RPBE gives B_i at the Σ9(114)[1$\bar{1}$0] STGB in bcc W (0 K tensile test normal to the GB at fixed cross section, one B solute per 0.21 nm² of GB, bicrystal model with 34 sites, 4.5 Å smallest width and 13 Å GB spacing, elongation relative to the clean bicrystal, tension positive) a tensile stress at 18% strain of 40.7 GPa and a tensile stress at 21% strain of 42.6 GPa.

PBEsol on rescaled r²SCAN geometries gives a freestanding nanowire (growth direction [0001], diameter 0.48 nm) of VSi$_2$ (P6$_2$22, hexagonal) (9-atom V$_3$Si$_6$ repeat unit) (remark: partly reconstructed from the ideal cut; functionals differ widely on its moments) a largest local magnetic moment on any atom of 0.05 μ_B, a lowest site magnetic moment (largest moment taken as positive) of 0.00 μ_B and a net total of the atom-resolved magnetic moments (9-atom cell) of 0.12 μ_B.

DFT (r2SCAN) gives an In atom (bonded to 5 O; 3.81 Å from the defect) at interstitial H (charge -1; as H on metal; nearest metals In at 1.9 Å, In at 2.0 Å, In at 3.6 Å, In at 3.7 Å and In at 3.7 Å) in low-density amorphous InGaZnO$_4$ (5.53 g/cm³) (remark: such values missed their lab check, which had only other elements; a learned potential made the glass; usually not the lowest form at this charge) a C_Q(¹¹⁵In) of 148 MHz and an asymmetry η$_Q$ of the quadrupole coupling tensor of 0.24.

rev-vdW-DF2 on r²SCAN+rVV10 geometries predicts that one Xe atom in phosphorus-doped oxide (PSG) with 1 P per 8 Si (Si$_{32}$P$_4$O$_{74}$ cell) (closest guest–host pair Xe···O at 2.89 Å, in one cell's bottleneck, bounded by a ring of 9 Si, 1 P and 10 O and centred 2.21 Å from the nearest atom of the glass without the guest) (remark: not checked against measurements; the glass is a bond-switching model) has a percolation barrier for permeation through the glass, measured from the free gas of 2.45 eV and a diffusion energy barrier ΔE$_{diff}$ (top of the easiest pathway through the glass, with the lowest-energy site as zero) of 2.01 eV.